## S substituting for Al at the coincidence interface of Al3Sc(111) with Si-terminated 3C-SiC(111), A = 1.16 nm² per solute, coincidence lattice of 4:13 surface meshes, azimuthal rotation 13.9°, SiC strained by 4.1% and 4.1%
r2SCAN meta-GGA results
remark: not checked against measurements; an idealized interface, with no sites tried inside the SiC; the conductor would break within itself first
free-surface segregation energy (substitutional, bulk Al3Sc reference, solute on the Al3Sc fracture face, negative = binding): -1.86 eV

## substitutional S on Sc sites at the Al3Sc(111)/O-terminated α-quartz SiO2(0001) coincidence interface, A = 0.87 nm² per solute, coincidence lattice of 3:4 surface meshes, azimuthal rotation 30°, SiO2 strained by 1.7% and 1.7%
r2SCAN meta-GGA results
remark: not checked against measurements; an idealized interface, with no sites tried inside the SiO2; the partner has distorted; a lower structure may exist; the conductor would break within itself first; the fracture surfaces are metastable; the bare oxygen-rich face may have a lower form
free-surface segregation energy (substitutional, bulk Al3Sc reference, solute on the Al3Sc fracture face, negative = binding): -3.53 eV

## S at the Al site in the (111)-oriented Al3Sc/TiN coincidence-lattice interface with N-terminated TiN, A = 0.87 nm² per solute, coincidence lattice of 1:4 surface meshes, azimuthal rotation 0°, TiN strained by -3.4% and -3.4%
r2SCAN meta-GGA results
remark: not checked against measurements; an idealized interface, with no sites tried inside the TiN; the conductor would break within itself first
E_seg at the TiN fracture surface vs. a bulk Al3Sc substitutional site (negative = bound): 0.95 eV

## Al-site Sc at the commensurate Al3Sc(111)/TaN(0001) heterointerface, with TaN in the WC structure type and Ta-terminated, TaN strained -1.6% and -1.6% to fit a 1:4 surface-cell match at 0°, antisite density one per 0.87 nm²
r2SCAN meta-GGA results
remark: not checked against measurements; an idealized interface, with no sites tried inside the TaN; the host has moments that may be an artifact; the conductor would break within itself first
E_seg^FS, antisite from bulk Al3Sc to the Al3Sc fracture surface (negative = binding): -0.68 eV